Computed values

RPBE//rev-vdW-DF2 predicts that the bond-breaking step MoO2Br2* → MoO2Br* + Br* on oxygen-precovered molybdenum (110), 6.2 O nm⁻² (1.12 nm² cell) (remark: the layer rearranges into a higher form than its reference, and a lower one may exist) has a transition-state energy relative to the gas-phase reactant of -1.50 eV and a ΔETS relative to the clean surface (gas-phase reference for both) of 1.56 eV.